Task: estimate the GGA-PBE result for GdScSi2 [Pmn21].
Answer: E<sub>form</sub> -0.80 eV per atom